First-principles data

When the complexation reaction [RuO(OH)4] + C2H4O2 ⇌ [RuO2(C2H3O2)(OH)(H2O)] + H2O in aqueous medium (ligand, in any protonation state: acetate) is calculated with PBE0-D3(BJ)/SMD//B3LYP-D4 with no outer waters (remark: not checked against measurements, and ωB97M-V/SMD's mean absolute error on binding constants is 9.3 log units), the decimal logarithm of the equilibrium constant K at 25 °C is -2.1. We ran DFT-HSE06 on a Si vacancy near the interface of HfO2 on Si(001) (1.6 Å into the Si from interface 2, the lower (001) face of Si against HfO2, at a site bonded to 4 Si, Fermi level at the VBM of Si, against Si) (remark: one site in one model; includes a wider rearrangement of the stack; a charge may be bound only by the small cell; not checked against measurements) and found that its defect formation energy in charge state -1 is 3.25 eV. When an O atom (bonded to 2 Ga and 1 Zn at 1.82 to 2.06 Å) in amorphous Ga-Zn-O with Ga:Zn = 1:1 (defect-free, quenched sample 3) is calculated with LAK on r2SCAN geometries (remark: such values missed their lab check; a learned potential made the glass), the ¹⁷O quadrupolar coupling constant C_Q is 4.94 MHz. We ran DFT-r2SCAN on an O atom (bonded to 3 In and 1 Ga; 2.66 Å from the defect) at interstitial H (charge -1; as H on metal; nearest metals Ga at 1.6 Å, In at 2.5 Å, In at 2.8 Å, In at 3.0 Å and Ga at 3.2 Å) in amorphous In-Ga oxide (In:Ga = 2:1) (remark: such values missed their lab check; a learned potential made the glass; usually not the lowest form at this charge) and found that its ¹⁷O quadrupolar coupling constant C_Q is 2.07 MHz and its η_Q is 0.40. We ran harmonic transition-state theory on r2SCAN+rVV10//rev-vdW-DF2 on the dissociation of Al(acac)(CH3)2* into Al(CH3)2* and acac* on Al/Ru-terminated RuAl(110) (acac: acetylacetonate) (remark: the same calculation in rev-vdW-DF2 missed its lab check on barriers; the slab's lower magnetic state isn't used) and found that its log10 k_fwd (s⁻¹) at 200 °C is -0.4, its log10 k_fwd (s⁻¹) at 300 °C is 2.0, its log10 k_fwd (s⁻¹) at 400 °C is 3.7, its log10 of the backward rate constant in site⁻¹ s⁻¹ at 300 °C and unit coverages is 6.2 and its log₁₀ of the surface reaction probability per collision from the gas phase at 300 °C is 0.0. When the S_O defect in α-Al2O3 (space group R-3c, no. 167) (charge +1, spin 1/2, about C2 symmetry, nucleus: O with 4 Al at 1.83 to 1.98 Å, 2.91 Å from the atom with the most spin, mean of 2 alike) is calculated with r2SCAN on HSE06 geometries (remark: this charge is never the stable one; the sign means little, as η is near 1), the ¹⁷O quadrupolar coupling constant C_Q is 2.33 MHz. We ran PBEsol ΔSCF on r2SCAN+rVV10 geometries on a C atom (in C6H13O3V; bonded to 3 H and C; C-C 1.52 Å; one of 2 alike) of the adsorbed product of the step O-VO(OiPr)2* + H → O-VO(OiPr)(OCMe2)* + H2 (earlier: VO(OiPr)3 binds at O-H and loses OiPr as iPrOH) on α-cristobalite SiO2(101) slab with single (Q3) silanols at a coverage of 4.9 nm⁻² (coverage 0.61 per nm²) (remark: its lab check passed, but had no case like this; the product may have lower forms) and found that its E_B(C 1s) (adsorbate-free surface E_vac = 0, calibrated to one experimental line) is 289.78 eV. We ran r2SCAN with a full core hole on an O atom (neighbours Ga at 1.88 Å (which has 4 O), Zn at 1.97 Å (4 O), In at 2.05 Å (5 O); 2.72 Å from the defect) at an O vacancy (charge 0; the missing O was bonded to 1 In and 2 Ga; nearest metals Ga at 1.5 Å, In at 1.9 Å, Ga at 2.2 Å, Ga at 3.4 Å and Ga at 3.5 Å) in amorphous In-Ga-Zn oxide (In:Ga:Zn = 3:2:1) (1 eV broadening, energy scale calibrated to ZnO's measured peak) (remark: not checked against measurements; a learned potential made the glass) and found that its maximum cross-section σ_max of the 1st of 2 O K-edge absorption peaks is 1.10 Mb and its σ_abs at O K-edge peak 2 of 2 is 0.51 Mb. We ran rev-vdW-DF2 on the SiH3SiHSiH3 adsorbate on the Si termination of NiSi2(111) with an existing PF3 adlayer (1.7 PF3 nm⁻²) (1.15 nm² cell) (remark: an adsorbed state may be short-lived) and found that its shortest bond from adsorbate Si to surface Si is 2.35 Å, its maximum Si–H bond distance in the adsorbate is 1.51 Å and its d(Si–Si) in the adsorbate is 2.35 Å. We ran DFT-r2SCAN on the C_O-Li_i associate in β-Ga2O3 (charge +1, on the O site with 3 Ga at 1.84 to 1.94 Å) (remark: such values missed their lab check) and found that its initial-state O 1s BE shift vs. the perfect crystal (avg. of 2 atoms, 2.2 Å from defect center) is 0.53 eV, its initial-state O 1s BE shift vs. the perfect crystal (avg. of 2 atoms, 2.4 Å from defect center) is 0.26 eV, its O 1s E_B(defective) − E_B(pristine) in the initial-state picture for an atom 2.6 Å from the defect centre is 2.42 eV, its O 1s E_B(defective) − E_B(pristine) in the initial-state picture for an atom 2.9 Å from the defect centre is 0.52 eV, its O 1s E_B(defective) − E_B(pristine) in the initial-state picture for an atom 3.9 Å from the defect centre is 0.39 eV and its O 1s E_B(defective) − E_B(pristine) in the initial-state picture for an atom 4.0 Å from the defect centre is -0.06 eV. We ran optB88-vdW//rev-vdW-DF2 on Al(C2H5)2(Cp)* ⟶ Al(C2H5)(Cp)* + C2H5* on Al/Ir-terminated IrAl (110) (remark: the same calculation in rev-vdW-DF2 missed its lab check; an adsorbate's ring lies on the surface, and has nearly left its metal) and found that its forward barrier E_a,fwd, referenced to the adsorbed reactant is 0.55 eV. We ran r2SCAN+rVV10//rev-vdW-DF2 on the reaction MoH2Cp2(g) + 2 SiH4(g) → MoSi2(s) + 10/3 CH3CCH(g) + 10/3 H2(g) (remark: this method missed its lab check, putting depositions too far uphill) and found that its electronic contribution to the reaction energy is 2.68 eV, its Δ_rG at 200 °C, p_i = 1 bar for every gas is -0.12 eV, its Δ_rG at 300 °C, p_i = 1 bar for every gas is -0.69 eV and its Δ_rG at 400 °C, p_i = 1 bar for every gas is -1.27 eV.